With DFT (PBEsol), we obtain for CaZn5 in P6/mmm an elastic constant C33 of 176.1 GPa, an elastic constant C44 of 52.72 GPa, a Poisson's ratio (Hill average) of 0.235, a longitudinal speed of sound in a polycrystal of 4.732 km/s, a transverse speed of sound in a polycrystal of 2.786 km/s and an elastic Debye temperature of 359.1 K. Calculations on In2NP in R3m, no. 160 with DFT (PBEsol) yield an elastic constant C33 of 171.5 GPa, an elastic constant C44 of 27.68 GPa, a Poisson's ratio (Hill average) of 0.339, a Vickers hardness (empirical estimate) of 4.722 GPa, a longitudinal speed of sound in a polycrystal of 4.758 km/s and a transverse speed of sound in a polycrystal of 2.351 km/s.